First-principles data

Within DFT (PBEsol), CaO in the rock-salt structure with Sr occupying 4 of the 16 Ca sites in the cell (one quasi-random cell, stress-free, space group Fmm2, pseudocubic axes a ≤ b ≤ c) (remark: not checked against measurements; includes local shifts around the defects) is found to have a mean polar displacement of Ca along a of 0.001 Å, a mean polar displacement of Ca along b of 0.001 Å, a mean polar displacement of Ca along c of 0.000 Å and an ionic polarization from formal charges of 0.0 μC/cm².